DFT results

According to r2SCAN, GaLi$_2$GeS$_4$ (Pmn2$_1$) has an energy of formation of -0.92 eV/atom.

According to r2SCAN, Na$_2$K$_3$TeO$_6$ (C2/m) has an energy of formation of -1.52 eV/atom.

According to r2SCAN, LaRh(BO3)2 (R-3) has a nearest neighbours (B–O) of 1.38 Å, a nearest neighbours (Rh–O) of 2.04 Å and a nearest neighbours (La–O) of 2.45 Å.

At the r2SCAN level, Sc$_5$As$_2$P$_2$ (Cmce) shows a states at the Fermi level per eV per atom of its element (Sc 3d) of 1.12, a states at the Fermi level per eV per atom of its element (As 4s) of 0.006, a states at the Fermi level per eV per atom of its element (As 4p) of 0.070 and a states at the Fermi level per eV per atom of its element (P 3p) of 0.083.

At the r2SCAN level, Sc5Ag (Cm) shows a mean Bader charge (Ag) of -2.19 e.

According to r2SCAN, the 119Sn Mössbauer spectrum of Sn$_2$Co$_2$VTa (Pm) has a mean isomer shift against CaSnO3 or SnO2 of 1.43 mm/s.

At the r2SCAN+rVV10 shifted to the HSE06 gap level, Rb2NbBr6 (I4/mmm) shows a refractive index at 589 nm (across c) of 2.03 and a refractive index at 589 nm (along c) of 2.15.

According to r2SCAN+rVV10, rock-salt RbBr (Fm-3m) has a mean Bader charge (Rb) of 0.84 e and a mean Bader charge (Br) of -0.84 e.

According to r2SCAN+rVV10, NbTiCu$_6$Te$_8$ (P$\bar{4}$m2) has an elastic constant (C11) of 59.3 GPa, an elastic constant (C12) of 22.6 GPa, an elastic constant (C13) of 22.5 GPa, an elastic constant (C33) of 61.6 GPa, an elastic constant (C44) of 20.2 GPa and an elastic constant (C66) of 19.2 GPa.

At the r2SCAN level, MoGd$_6$O$_{12}$ (R$\bar{3}$) shows a mean Bader charge (Gd) of 2.15 e, a mean Bader charge (Mo) of 2.89 e and a mean Bader charge (O) of -1.32 e.

At the r2SCAN level, Ga$_3$AuLa (I4mm) shows a states at the Fermi level of 0.26 per eV per atom.

According to r2SCAN, Zn$_2$NaBO$_4$ (I$\bar{4}$2m) has a distance to the next valence band of 0.32 eV.